Compound  Space group  System  Theory  Remark  Width-normalized ballistic conductance at ΔE_F = -0.2 eV [G₀/nm]  Width-normalized ballistic conductance at ΔE_F = -0.1 eV [G₀/nm]  Width-normalized ballistic conductance at ΔE_F = +0.1 eV [G₀/nm]  Width-normalized ballistic conductance at ΔE_F = +0.2 eV [G₀/nm]
AlSc  #221  freestanding 0.49 nm (111) film, 5-atomic-layer slab, Al termination on both surfaces, 300 K, current ∥ [1-21]  PBEsol on rescaled r²SCAN geometries  not checked against measurements; partly reconstructed from the ideal cut; functionals differ widely on its moments  1.91  3.30  4.16  2.43